First-principles data

Formula; Case; Method; Remark; E_ads of the reactant prior to reaction (more negative = stronger binding) [eV]; Reaction energy from the separated reactants to the product [eV]
clean a-HfO₂; "etch step *HfF + HF(g) → *HfF-F + H (on 1 O) (HF splitting its H-F bond; once the site has reacted with 1 HF), A = 1.19 nm² per surface cell"; HSE06-D3(BJ)//r²SCAN+rVV10; "not checked against measurements; one patch of a glass that a learned potential made"; -0.52; -0.37